DFT results

Task: estimate the r2SCAN result for orthorhombic Mg4SSeTe2 in Aem2, orthorhombic (remark: without LO-TO splitting).
Answer: highest Γ-point phonon frequency 327 cm^-1

Task: estimate the PET-OMat-S (machine-learned potential) result for rhombohedral Na2CuSnCl6 (sodium copper tin chloride) in R3, rhombohedral (remark: without LO-TO splitting).
Answer: highest Γ-point phonon frequency 211 cm^-1

Task: estimate the MACE-MPA-0 (machine-learned potential) result for orthorhombic As4Hf3O2Zr in Amm2, orthorhombic (remark: without LO-TO splitting).
Answer: highest Γ-point phonon frequency 637 cm^-1

Task: estimate the MACE-MPA-0 (machine-learned potential) result for CsCl-type CuTi (remark: without LO-TO splitting).
Answer: highest Γ-point phonon frequency 180 cm^-1